DFT results

| Crystal | Space group | Method | Result |
|---|---|---|---|
| rhombohedral AlAsIn<sub>3</sub>P<sub>3</sub> | R3m | r2SCAN | static k value 12 |
| tetragonal AgAs<sub>2</sub>LiSr<sub>2</sub> | P-4m2 | r2SCAN | volume 24 Å^3/atom |
| cubic CsF<sub>3</sub>Ta | Pm-3m | r2SCAN | ρ 7.460 g/cm³; average distance from each atom to its closest neighbor 2.357 Å; unit cell dimension a 4.354 Å; ⟨d<sub>NN</sub>⟩ (Ta site, 6-fold coordination) 2.177 Å |
| orthorhombic CoErZn | Imma | PET-OMat-S (machine-learned potential) | formation enthalpy -0.3 eV/atom |